First-principles data

r²SCAN+U predicts that alluaudite-type AgNi3(HPO4)2(PO4) has a mean electron mass of 27.00 m_e.